When the (100) surface of TiAlN (I-4m2) (6.2 Å film) is calculated with HSEsol, the density of states N(E) averaged over approximately E_F ± 0.2 eV is 0.303 states/eV per atom.
We ran optPBE-vdW on trigonal Mn₂AlO₆ (P3̄1m) and found that its density of states N(E) averaged over approximately E_F ± 0.2 eV is 0.506 states/eV per atom, its spin polarization near E_F is 99.96 % and its maximum atom-resolved spin moment is 2.365 μ_B.
We ran hybrid DFT (HSE06) on a (110) slab of tetragonal MgSc₂Mn (P4/mmm) (8.9 Å film) and found that its density of states N(E) averaged over approximately E_F ± 0.2 eV is 0.460 states/eV per atom, its spin polarization near E_F is 27.69 % and its maximum atom-resolved spin moment is 3.827 μ_B.
When a (010) slab of orthorhombic Y₆Rh₅Cu (Cmmm) (7.2 Å film) is calculated with DFT (PBEsol) (remark: doubtful), the density of states N(E) averaged over approximately E_F ± 0.2 eV is 0.636 states/eV per atom.
We ran r²SCAN+D3(BJ) on monoclinic WReS₂Se₂ (Cm) and found that its density of states N(E) averaged over approximately E_F ± 0.2 eV is 0.431 states/eV per atom.
When a (112̄0) slab of BaAuSn (about 12 Å thick) is calculated with TM, the density of states N(E) averaged over approximately E_F ± 0.2 eV is 0.611 states/eV per atom.
When a (001) slab of tetragonal YRh₄Ge₂ (P4₂/mnm) (3.8 Å film) is calculated with HISS, the density of states N(E) averaged over approximately E_F ± 0.2 eV is 0.423 states/eV per atom.
We ran BEEF-vdW on a (001) slab of oP10-chromium tetraboride (4.2 Å film) and found that its density of states N(E) averaged over approximately E_F ± 0.2 eV is 0.430 states/eV per atom, its spin polarization near E_F is -10.33 % and its maximum atom-resolved spin moment is 1.305 μ_B.
We ran DFT (PBEsol) on YMn2PN (Cmcm) (remark: doubtful: it relaxed to a cell whose proportions differ from the given one's by over 8%) and found that its density of states N(E) averaged over approximately E_F ± 0.2 eV is 0.745 states/eV per atom, its spin polarization near E_F is -27.07 %, its isotropic shear modulus μ (Hill approximation) is 95.95 GPa, its polycrystalline Young's modulus (Hill) is 250.0 GPa, its maximum atom-resolved spin moment is 0.500 μ_B and its Hill-averaged Poisson ratio is 0.303.
We ran HISS on a (010) slab of orthorhombic Hf₃Mo₂Pd (Cmmm) (13.7 Å film) and found that its density of states N(E) averaged over approximately E_F ± 0.2 eV is 0.642 states/eV per atom.
We ran hybrid DFT (HSE06) on a (110) slab of tetragonal PdAsO₄ (I4₁md) (6.9 Å film) and found that its density of states N(E) averaged over approximately E_F ± 0.2 eV is 0.330 states/eV per atom.
We ran DFT (PBEsol) on a (100) slab of tetragonal Hf₂Co₂Au (P4/mbm) (3.5 Å film) and found that its density of states N(E) averaged over approximately E_F ± 0.2 eV is 0.952 states/eV per atom and its maximum atom-resolved spin moment is 0.527 μ_B.
We ran DFT (r2SCAN) on L10 FeNi (P4/mmm) and found that its density of states N(E) averaged over approximately E_F ± 0.2 eV is 0.572 states/eV per atom, its Fermi-surface average of v_F is 5.239 10⁵ m/s, its spin polarization near E_F is -50.93 % and its maximum atom-resolved spin moment is 2.841 μ_B. Experimentally, Fe0.5Ni0.5 (alloy, Fm-3m) has an ordered moment of 2.6 μB (for Fe, neutron diffraction and magnetometry).
We ran DFT (PBEsol) on a (110) slab of tetragonal Mo₄Cr₅ (I4/mmm) (12.6 Å film) and found that its density of states N(E) averaged over approximately E_F ± 0.2 eV is 0.899 states/eV per atom.
When a (110) slab of FeCo₅Al₄ (about 8 Å thick, with Zn for the outermost Al) is calculated with vdW-DF2, the density of states N(E) averaged over approximately E_F ± 0.2 eV is 0.745 states/eV per atom and the maximum atom-resolved spin moment is 2.735 μ_B.
When a (112̄0) slab of hexagonal Ca₃InO (P6₃/mmc) (10.2 Å film) is calculated with DFT (PBEsol), the density of states N(E) averaged over approximately E_F ± 0.2 eV is 0.720 states/eV per atom.
We ran DFT (LDA) on the (10-11) surface of NiCu (R-3m) (8.5 Å film) and found that its density of states N(E) averaged over approximately E_F ± 0.2 eV is 1.205 states/eV per atom, its spin polarization near E_F is -64.08 % and its maximum atom-resolved spin moment is 0.488 μ_B.
When a (112̄0) slab of trigonal Cu₃Al (P3m1) (4.0 Å film) is calculated with DFT (PBEsol), the density of states N(E) averaged over approximately E_F ± 0.2 eV is 0.487 states/eV per atom.
When a (100) slab of tetragonal LaAg₄Al₂ (I4/mmm) (7.0 Å film) is calculated with r²SCAN+SOC (remark: doubtful), the density of states N(E) averaged over approximately E_F ± 0.2 eV is 0.494 states/eV per atom.
We ran DFT (r2SCAN) on the (001) surface of ScNi4As2 (P42/mnm) (3.7 Å film) and found that its density of states N(E) averaged over approximately E_F ± 0.2 eV is 0.810 states/eV per atom.
We ran DFT (LDA) on a (001) slab of Ca₃Mg₂In₂ (about 10 Å thick (on the ordered crystal's own axes), with Ba for the outermost Ca) and found that its density of states N(E) averaged over approximately E_F ± 0.2 eV is 0.588 states/eV per atom.
We ran DFT (PBEsol) on a (010) slab of orthorhombic URuB₄ (Cmmm) (4.7 Å film) and found that its density of states N(E) averaged over approximately E_F ± 0.2 eV is 0.983 states/eV per atom.
When a (010) slab of orthorhombic SrPtIn (Pnma) (9.1 Å film) is calculated with DFT (PBEsol), the density of states N(E) averaged over approximately E_F ± 0.2 eV is 0.585 states/eV per atom.
When the (110) surface of Co2ZnGe (P4/mmm) (10.0 Å film) is calculated with DFT (r2SCAN), the density of states N(E) averaged over approximately E_F ± 0.2 eV is 0.653 states/eV per atom.
We ran DFT (r2SCAN) on the (001) surface of Ti3CuAl2 (P2/m) (20.5 Å film) and found that its density of states N(E) averaged over approximately E_F ± 0.2 eV is 1.038 states/eV per atom.
When tetragonal HfNbAg (P4/nmm) is calculated with DFT (PBEsol), the density of states N(E) averaged over approximately E_F ± 0.2 eV is 0.780 states/eV per atom.
When trigonal CoNi₂ (P3̄m1) is calculated with DFT (PBEsol), the density of states N(E) averaged over approximately E_F ± 0.2 eV is 1.174 states/eV per atom, the Fermi-surface average of v_F is 3.117 10⁵ m/s, the spin polarization near E_F is -73.06 % and the maximum atom-resolved spin moment is 1.713 μ_B.
When the (11-20) surface of MoCoNi (P3m1) (6.5 Å film) is calculated with DFT (PBEsol), the density of states N(E) averaged over approximately E_F ± 0.2 eV is 1.402 states/eV per atom, the spin polarization near E_F is -13.55 % and the maximum atom-resolved spin moment is 1.181 μ_B.
We ran DFT (PBEsol) on the (001) surface of Nb6Mo5Rh (Immm) (13.5 Å film) and found that its density of states N(E) averaged over approximately E_F ± 0.2 eV is 0.811 states/eV per atom.
When a (101̄1) slab of trigonal dititanium nitride (P3̄1m) (12.9 Å film) is calculated with DFT (LDA), the density of states N(E) averaged over approximately E_F ± 0.2 eV is 0.950 states/eV per atom.
When a (010) slab of orthorhombic ZrPt₆Zn₅ (Cmmm) (6.0 Å film) is calculated with vdW-DF2, the density of states N(E) averaged over approximately E_F ± 0.2 eV is 0.561 states/eV per atom.
When a (101̄0) slab of hexagonal Ta₂CoAl₃ (P6₃/mmc) (13.2 Å film) is calculated with hybrid DFT (HSE06), the density of states N(E) averaged over approximately E_F ± 0.2 eV is 0.388 states/eV per atom.